Simulation summary

compound; space group; case; method; remark; surface energy per unit area [J/m²]; measured
NiCu2(111) slab; Fm-3m, no. 225; t_film = 12.7 Å; MEAM (force field); -; 0.94; -
BaSi(001) slab; Cmcm, no. 63; t_film = 4.1 Å; MACE-MPA-0 (machine-learned potential); -; 0.43; -
CoFe(110) slab; Pm-3m, no. 221; t_film = 3.9 Å; DFT-LDA; -; 2.75; -
rock-salt InN; Fm-3m; (001) surface, 7.0 Å film; CHGNet 0.3.0 (machine-learned potential); -; 0.22; -
CdS(10-10) slab; P63mc, no. 186; t_film = 10.9 Å; GGA-PBE; -; 0.41; -
Ga2AlP2As; P3m1; (11-20) surface, 7.8 Å film; GGA-PBEsol; -; 0.83; -
α-quartz SiO2; P3221; (0001) surface, 7.3 Å film; PW91; doubtful: it includes the strain energy of another functional's geometry; 2.33; SiO2 (quartz, P3121): mean surface energy 0.78 J/m² (powder)
BPS4(100) slab; I-4, no. 82; t_film = 5.3 Å; DFT-LDA; doubtful: it includes the strain energy of another functional's geometry; 0.59; -
InGaNAs(11-20) slab; R3m, no. 160; t_film = 3.6 Å; DFT-LDA; -; 0.14; -
TiSi(010) slab; Cmmm, no. 65; t_film = 8.4 Å; r²SCAN; -; 1.19; -
Ni2GeSi(010) slab; Pmc21, no. 26; t_film = 17.2 Å; GGA-PBE; -; 1.90; -
hexagonal close-packed Zn(10-10) slab; -; t_film = 6.8 Å; GGA-PBE; -; 0.64; Zn (hcp, P63/mmc): mean surface energy 0.8 J/m²
Mg2Pb(10-10) slab; P-3m1, no. 164; t_film = 11.7 Å; r²SCAN; -; 0.53; -
RuCuAl4(100) slab; I422, no. 97; t_film = 6.0 Å; vdW-DF-cx; doubtful: it includes the strain energy of another functional's geometry; 1.93; -
TaNbAsP; Imm2; (100) surface, 6.7 Å film; RPBE; doubtful: it includes the strain energy of another functional's geometry; 2.19; -
Ni2PAs(010) slab; C2/m, no. 12; t_film = 3.5 Å; r²SCAN; doubtful: it includes the strain energy of another functional's geometry; 0.62; -
TiGa3(111) slab; Pm-3m, no. 221; t_film = 9.1 Å; GGA-PBEsol; -; 0.63; -
TiNbSi4(110) slab; F222, no. 22; t_film = 4.1 Å; DFT-LDA; doubtful: it includes the strain energy of another functional's geometry; 2.24; -
HfNi2Si2(100) slab; I4/mmm, no. 139; t_film = 5.6 Å; r²SCAN; -; 2.41; -
LaIrSi3(100) slab; I4mm, no. 107; t_film = 4.3 Å; GGA-PBEsol; doubtful: it includes the strain energy of another functional's geometry; 1.54; -
YSc2In2N5; I4mm; (110) surface, 7.0 Å film; PET-OMat-S (machine-learned potential); -; 0.83; -
Mn2NiAu(110) slab; P4/mmm, no. 123; t_film = 8.3 Å; DFT-LDA; -; 2.13; -
RhPb2(101) slab; I4/mcm, no. 140; t_film = 11.0 Å; optB88-vdW; doubtful: it includes the strain energy of another functional's geometry; 0.58; -
Al2CTe(11-20) slab; R3m, no. 160; t_film = 7.3 Å; DFT-LDA; doubtful: it includes the strain energy of another functional's geometry; 0.67; -